First-principles data

formula	system	theory	remark	initial-state Si 2p binding-energy shift from the perfect crystal (one atom 1.5 Å from the defect's centre) [eV]	initial-state Si 2p binding-energy shift from the perfect crystal (one atom 1.6 Å from the defect's centre) [eV]	initial-state Si 2p binding-energy shift from the perfect crystal (mean over 2 atoms 2.7 Å from the defect's centre, the lower in value of 2 sorts there) [eV]	initial-state Si 2p binding-energy shift from the perfect crystal (mean over 2 atoms 2.7 Å from the defect's centre, the higher in value of 2 sorts there) [eV]	initial-state Si 2p binding-energy shift from the perfect crystal (one atom 3.5 Å from the defect's centre) [eV]	initial-state Si 2p binding-energy shift from the perfect crystal (one atom 3.6 Å from the defect's centre) [eV]
4H-SiC	S_C–Si_C center, 4H host, defect of charge +2 at the C site having 4 Si atoms 1.89 Å away	r²SCAN	such values missed their lab check; the frozen core may make Si's shifts 10 to 20% too large	0.75	-1.94	0.23	1.39	0.07	1.27